Calculated properties

r2SCAN predicts that rhombohedral Ir4Fe [R-3m] has a net spin moment of 0.62 μB/atom. PBEsol predicts that KSe8 [I-4m2] has a volumetric mass density of 3.680 g/cm³, an average nearest-neighbor distance of 2.404 Å, a unit-cell parameter a of 7.675 Å, a c of 10.28 Å and a mean first-shell distance at the Se site of 2.272 Å. HSE06 predicts that hexagonal GaLiY [P6_3/mmc] (under an applied pressure of 4 GPa) has a lowest zone-center optical phonon frequency (negative if imaginary) of 79.38 cm^-1. r2SCAN predicts that Be2PbZnTe4 [P3m1] has a hole effective mass m_h* harmonically averaged over directions of 0.411 m0. PBEsol predicts that Zr3Ta6B2C [C2/m] has an average distance from C to its 6 nearest neighbors of 2.218 Å and an average distance from B to its 6 nearest neighbors of 2.274 Å. LDA predicts that wurtzite GaAs [P6_3mc] (ε_biax = -1% in the (11-20) plane) has an E(ε) − E(0) of 2.292 meV atom⁻¹ and an avg. in-plane stress (+ = tension) of -1.626 GPa. PBEsol predicts that pyrite-type PdSe2 has a longitudinal wave velocity of the polycrystalline aggregate of 4.170 km s⁻¹, a polycrystalline shear wave velocity of 1.805 km s⁻¹ and a Θ_D (elastic) of 225.9 K. MN12-SX gives orthorhombic AgCaAsO4 [Cmcm] a computed energy gap of 3.07 eV. HSE06 gives triclinic MgRbAsBrCl5 [P1] an average distance from Br to its 2 nearest neighbors of 2.672 Å. LAK gives tetragonal AuZr4Hf [P4/mmm] (remark: doubtful: it includes the strain energy of another functional's geometry) a formation energy from the elements of -0.13 eV atom⁻¹. r2SCAN+D3(BJ) predicts that TiPt2Se5Te [Cm] (at 6 GPa) has a unit-cell parameter a of 6.117 Å, a b-axis length of 10.77 Å, a c of 5.954 Å, a volumetric mass density of 8.578 g/cm³, an average nearest-neighbor distance of 2.485 Å and a minimum distance from Te to its nearest neighbors of 2.605 Å. LDA gives monoclinic YK2SbTe4 [P2/m] a hole effective mass m_h* harmonically averaged over directions of 0.508 m0.